Calculated properties

According to vdW-DF-cx, NbHSe2 (P6_3/mmc) has a formation energy per atom of -0.79 eV per atom.
At the r²SCAN+rVV10 level, Tl4RbCl5 (P2_1) shows a formation energy per atom of -1.39 eV per atom.
At the r²SCAN level, HgCs2GeF6 (Fm-3m) shows a formation energy per atom of -2.64 eV per atom.
According to r²SCAN, BaSrHf2O6 (I-42m) has a formation energy per atom of -3.64 eV per atom.
According to r²SCAN+U+rVV10, MnCa2SbO6 (P2_1/c) has a formation energy per atom of -2.55 eV per atom.
At the vdW-DF3-opt2 level, Au7Ho (Fm-3m) shows a formation energy per atom of -0.28 eV per atom.
According to r²SCAN+U, PbMnO3 (Pnma) has a formation energy per atom of -1.59 eV per atom.
According to r²SCAN+rVV10, CsVMoCl6 (P3m1) has a formation energy per atom of -1.71 eV per atom.